First-principles data

According to PBEsol, ordered Hf0.5Zr0.5O2 in P-4m2 (-1.2% biaxial strain in the (001) plane) has an εzz (z normal to the (001) plane) of 0.548 %.

According to PET-OMAD-S (machine-learned potential), LiAg7 in Fm-3m has a bulk modulus of 101 GPa.

According to rSCAN, a two-dimensional structure of ordered In0.5Ga0.5Se (remark: doubtful) has an EA of 4.41 eV.

According to r2SCAN, GeTiO4 in P63mc has a formation energy per atom of -2.49 eV per atom.

According to PET-OMat-S+D3(BJ) (machine-learned potential), TaNb2VO10 in Pm (+1.2% uniaxial strain along [010]) has an E(ε) − E(0) of 1.244 meV atom⁻¹ and a σ (uniaxial, tension positive) of 2.422 GPa.

At the PET-OMat-S (machine-learned potential) level, ZrMoN2 in R-3m (+1.5% biaxial strain in the (10-10) plane) shows a mean atomic volume of 11.1 Å3/atom.

At the LDA level, Ti2TaHfSi4 in Pmmm shows a DOS within ~0.2 eV of EF of 0.549 states/eV per atom.

According to PET-OMAD-S (machine-learned potential), Zr2WMoN4 in Cm has a mean atomic volume of 10.9 Å3/atom.

According to LDA, ordered Ta0.5Nb0.5N in P-6 (remark: doubtful: it includes the strain energy of another functional's geometry) has a formation energy per atom of -1.56 eV per atom.

According to optB88-vdW, TaNbO5 in P2/m (+2.4% biaxial strain in the (001) plane) has a computed Eg of 2.41 eV.

According to r²SCAN+SOC, SnSi2Ge3 in Imm2 has a hole effective mass mh* harmonically averaged over directions of 0.109 m0.

According to GLLB-SC, In3GaSe3S in P3m1 has a hole effective mass mh* harmonically averaged over directions of 0.240 m0.

At the PBE level, alpha-Si3N4 in P31c (+2.4% uniaxial strain along [11-20]) shows an E(ε) − E(0) of 5.799 meV atom⁻¹ and a σ (uniaxial, tension positive) of 7.684 GPa.

According to r2SCAN, ordered In0.5Al0.5As in P3m1 has a mean atomic volume of 25.5 Å3/atom.

At the PET-OMat-S (machine-learned potential) level, V2TaWC4 in C2/m shows a frequency of the lowest Γ-point optical mode (negative values denote imaginary frequencies) of -98.69 cm-1.

At the r2SCAN level, TaWMo in Amm2 shows a unit cell dimension a of 3.204 Å, a cell length b of 4.530 Å, a cell parameter along the c axis of 13.60 Å, a mass density of 15.50 g/cm^3 and an avg. NN distance rNN of 2.758 Å.

At the PBEsol level, θ-Ga2Cu in P4/mmm shows a single-crystal elastic constant C13 of 73.12 GPa, a single-crystal elastic constant C33 of 119.0 GPa, a single-crystal elastic constant C44 of 36.15 GPa, a polycrystalline Poisson's ratio ν (Hill average) of 0.332, a polycrystalline longitudinal sound velocity of 4.218 km s⁻¹ and a vt (polycrystal) of 2.114 km s⁻¹.

At the PBE level, Co4GeTi in P-6m2 (at 5 GPa) shows a volumetric change of -2.586 %.

According to PBEsol, ReRu3 in P63/mmc (+1.5% biaxial strain in the (10-10) plane) has a computed Eg of 0.00 eV.

According to MACE-MPA-0+D3(BJ) (machine-learned potential), ordered Si1.5Ge1.5N4 in Pm (+3% shear strain between [100] and [010]) has an E(ε) − E(0) of 2.356 meV atom⁻¹ and a shear stress component of 2.208 GPa.

At the LDA level, KMgSb in P4/nmm (-4.5% biaxial strain in the (110) plane, other dimensions held) (remark: without LO-TO splitting) shows a highest phonon wavenumber at q = 0 (without LO–TO splitting) of 291 cm-1.

Experiment gives InAs (F-43m) a formation enthalpy of -58.6 kJ/mol (298 K). At the PET-MAD-S 1.6 (machine-learned potential) level, indium(III) arsenide in P63/mmc shows a formation energy per atom of -0.08 eV per atom.

At the PET-OMAD-S (machine-learned potential) level, Ge3C in P-4m2 shows a GH of 57.04 GPa, a Young's modulus E in the Hill approximation of 144.6 GPa, a single-crystal elastic constant C11 of 170.2 GPa, a single-crystal elastic constant C12 of 62.16 GPa, a single-crystal elastic constant C13 of 74.93 GPa and a single-crystal elastic constant C33 of 170.8 GPa.

According to SevenNet-0 (machine-learned potential), a sheet of Cr3Se4 (+1% uniaxial strain along a shortest lattice vector) has an E(ε) − E(0) of 0.419 meV atom⁻¹ and a σ2D (uniaxial, tensile positive) of 0.805 N/m.